Task: estimate the r²SCAN result for trigonal KMgAlH<sub>6</sub> in No. 163.
Answer: E<sub>ST</sub>(h⁺) 0.65 eV and depth of the hole polaron level 2.18 eV

Task: estimate the r2SCAN+rVV10 result for orthorhombic K<sub>4</sub>NaInS<sub>4</sub> in No. 23.
Answer: E<sub>ST</sub>(h⁺) 0.47 eV and depth of the hole polaron level 1.40 eV

Q: What does r²SCAN give for KBe2(BO3)F2 in R32?
A: The E<sub>ST</sub>(h⁺) is 1.17 eV and the depth of the hole polaron level is 3.39 eV.

Q: What does r²SCAN give for rhombohedral Ca<sub>7</sub>Pb<sub>2</sub>Ge<sub>7</sub>F<sub>48</sub> in No. 146?
A: The E<sub>ST</sub>(h⁺) is 1.47 eV and the depth of the hole polaron level is 3.11 eV.